Calculated properties

[r2SCAN+rVV10] PbTiO3 (110) [Pm-3m] on RbLaO2 (10-14) [R-3m]: work of separation = 0.942 J/m², shortest distance across = 2.23 Å, interface dipole = 1.74 eV
[r2SCAN+rVV10 with HSE06 band edges] WSe2 monolayer/Au (111) interface (remark: this method failed a lab check: a barrier's change between two contacts, against spectra): electron barrier = 0.925 eV, hole barrier = 0.824 eV